First-principles data

Compound  Space group  System  Theory  Density of states within about 0.4 eV of the Fermi energy [states/eV per atom]
YSi2  P6/mmm  As substituting for Si, 12.5% As  LDA  0.497